r²SCAN run on Ag6Te2Se (space group C2/m) finished: EFG V_zz (Te) = 7.71 ×10²¹ V/m², EFG asymmetry parameter η at the Te site = 0.56, EFG V_zz (Se) = 14.6 ×10²¹ V/m², EFG asymmetry parameter η at the Se site = 0.12
r2SCAN+rVV10 run on NpSeBr9 (space group P21/m) finished: E_hull = 19 meV atom⁻¹, atomization energy per atom = 2.68 eV per atom, D_calc = 4.69 g/cm3, formation energy per atom including spin-orbit coupling = -0.784 eV per atom